Computed values

At the rev-vdW-DF2 level, the band of the bend of OH bonded to two Al (mixed with the Si-O stretch of O bonded to two Al and Si; the higher in wavenumber of 2 such; 7 modes per cell) at the reacting site before the step O-SiMe3* + ZnEt2 → O-ZnEt* + SiMe3Et (earlier: SiMe3(NMe2) binds at O-H and loses NMe2 as HNMe2) on hydroxyl-covered (0001) face of alpha-Al2O3 with 15.3 bridged OH groups/nm² (in-plane cell area of 1.4 nm²) (remark: not checked against measurements) shows an out-of-plane IR intensity per cell of 250 km/mol.
At the LAK on r²SCAN geometries level, a Ga atom (bonded to 4 O at 1.80 to 1.88 Å) in amorphous phase of In-Ga-Zn-O with 1:1:2 cation stoichiometry (pristine, quenched model 8) (remark: such values missed their lab check; a learned potential made the glass) shows a ⁷¹Ga NMR quadrupolar coupling parameter C_Q of -11.8 MHz.
At the r²SCAN+rVV10 level, Ge(100)-(2×1), with one H on each dimer atom, after replacing 4.7 H per nm² by Br (1.28 nm² cell) shows an initial mean Bader charge of surface Ge later bonded to 1 added Br of 0.31 e, a ⟨q_Bader⟩ after modification, surface Ge coordinated by 1 added Br of 0.41 e, an average backbond length to Ge before the modification for surface Ge bound to 1 of the added Br (intact backbonds only) of 2.463 angstrom and a ⟨d(Ge–Ge)⟩ of the intact back bonds after modification for surface Ge bonded to 1 of the added Br atoms of 2.472 angstrom.
According to DFT (r2SCAN), C on B's site next to Mg on B's site in BN (F-43m) (charge -2) has a QTAIM charge of a single N atom 3.0 Å away from the defect centre of -2.22 e, a QTAIM charge of a single B atom 3.0 Å away from the defect centre of 2.20 e, a QTAIM charge of a single N atom 3.5 Å away from the defect centre of -2.23 e and a QTAIM charge of a single N atom 4.7 Å away from the defect centre of -2.16 e.
According to RPBE//r²SCAN+rVV10, the reaction Y* + CO(g) → Y(CO)* at a top Y atom (originally bonded to 3 O and 3 F) on F-covered bixbyite Y2O3(111) with 3.1 F atoms per nm² (surface area of 1.94 nm² per cell) (remark: not checked against measurements; a state may be metastable) has a reaction energy of the ligand's uptake of 0.13 eV.
According to PBEsol ΔSCF on r²SCAN geometries, a C atom (bonded to 5 Ti at 2.00 to 2.17 Å; 2.1 Å from the defect's centre; 2.0 Å into the electrode from the electrode's outer plane) at a Ti vacancy (4.1 Å into the electrode from the electrode's outer plane) in a stack of Ti3AlC(001)/m-HfO2(001)/Ti3AlC(001) stack (remark: atoms' shifts narrowly missed their lab check; one small model of the interface; the stack's own moments are left out) has a C 1s CEBE (zero at EF, scale calibrated to one measured line) of 281.99 eV, a ΔBE of C 1s (reference: mean line inside the electrode, defect absent) of -0.36 eV, a C 1s core-level shift in the initial-state approximation, relative to the average for atoms inside the electrode in the absence of the defect of -0.21 eV and a C 1s final-state shift vs. the mean peak position in the electrode interior in the absence of the defect of -0.15 eV.
According to RPBE//rev-vdW-DF2, the reaction ZrF4(g) + 4 SiCl4(g) + 8 H2(g) → ZrSi2(s) + 2 SiF2(g) + 16 HCl(g) (remark: this method missed its lab check, putting depositions too far uphill) has a reaction energy (electronic) of 13.80 eV, a ΔG at 200 °C with each gas at 1 bar of 9.72 eV, a ΔG at 300 °C with each gas at 1 bar of 8.88 eV and a ΔG at 400 °C with each gas at 1 bar of 8.05 eV.
At the DFT (r2SCAN) level, an In atom (bonded to 6 O; 3.55 Å from the defect) at interstitial H (charge -1; as H on metal; nearest metals In at 1.9 Å, In at 2.0 Å, In at 2.9 Å, In at 3.3 Å and In at 3.4 Å) in am-In2O3 (remark: not checked against measurements; a learned potential made the glass; the structure isn't a minimum in HSE06; usually not the lowest form at this charge; without the cell's charged background, about 0.2 eV higher per unit of positive charge; with the core hole its sign may differ) shows an initial-state In 1s binding energy relative to the average for indium in the defect-free film of -0.53 eV and an initial-state In 1s core-level binding energy shift relative to the same atom in the defect-free structure of -0.04 eV.